Compound	Symmetry	Case	Theory	Result
ordered Hg0.75Zn0.25S	I-42m, tetragonal	(001) facet	r²SCAN+rVV10	valence band maximum below the vacuum level 5.79 eV
Mg3Nb6O11	P-3m1, trigonal	-	DFT-r2SCAN	K0 197 GPa
Nb3S2	I4/mmm, tetragonal	(001) facet	the study of adsorption in HSE06+D4 (starting from r²SCAN's structures)	H adsorption energy (HSE06+D4) 0.37 eV
Ra4Sn4O11	Amm2, orthorhombic	-	DFT-r2SCAN	volume per atom 16.0 A^3/atom